[PBE+D3(BJ)] TiSnSe4 (P-3m1), (0001)-plane biaxial strain: +1.5%, cell clamped out of plane: ΔE vs. the undeformed cell = 3.646 meV/atom, mean in-plane stress σ_∥ (positive = tensile) = 1.944 GPa
[PET-OMat-S+D3(BJ) (machine-learned potential)] wurtzite InN, under +2.4% shear between [0001] and [1-100]: lowest optical-branch frequency at the BZ center (negative for an imaginary mode) = 84.19 1/cm
[DFT-PBEsol] CePrH4 (R-3m): calculated VBM–CBM gap = 0.00 eV
[PET-OMAD-S (machine-learned potential)] LuRe6Sn6 (P6/mmm), (0001) plane strained biaxially by -1.2%: ΔE vs. the undeformed cell = 6.675 meV/atom, mean in-plane stress σ_∥ (positive = tensile) = -4.969 GPa
[DFT-r2SCAN] La5Sn3 (P63/mcm), with the lattice vectors of La5Pb3: density of states N(E) averaged over approximately E_F ± 0.4 eV = 0.900 states/eV per atom
[LAK] TiSi2O6 (C2), uniaxially strained by +1% along [010]: hole conductivity effective mass (directional harmonic mean) = 2.812 m_0, ΔE vs. the undeformed cell = 0.067 meV/atom, σ (uniaxial, tension positive) = 0.539 GPa
[DFT-PBEsol] Mn4GaAlB4 (Cmmm): average volume per atom = 8.9 A^3/atom
[PBE+U] Ba2Cr2O5 (Pbam): average volume per atom = 14.7 A^3/atom
[PET-OMAD-S (machine-learned potential)] InGaPAs (P3m1): average volume per atom = 24.1 A^3/atom
[revTPSS] Ta3W2Pt5 (P4/mmm) (remark: doubtful): density of states N(E) averaged over approximately E_F ± 0.2 eV = 0.705 states/eV per atom
[DFT-PBE] In3AlP4 (I212121) (remark: doubtful: it includes the strain energy of another functional's geometry): relative energy E_rel (reference: P-4m2 ordering) = -5.946 meV/atom
[PBE+U] Eu2Al2GeS7 (P-421m): magnetization M = 1.17 μ_B/atom